| Crystal | Space group | System | Theory | Remark | Result |
|---|---|---|---|---|---|
| Zn6STe5 | C222 | - | PBEsol | without LO-TO splitting | top zone-centre optical mode 276 cm-1 |
| TiNi2Si2 | #139 | at 10 GPa | HSE06 | without LO-TO splitting | top zone-centre optical mode 605 cm-1 |
| Sn3PtS4Se2Te2 | #1 | - | HSE06+D3(BJ) | - | calculated direct gap Eg,dir 1.426 eV |
| YZrLi2 | #225 | - | SevenNet-l3i5 (machine-learned potential) | - | formation enthalpy 0.3 eV/atom |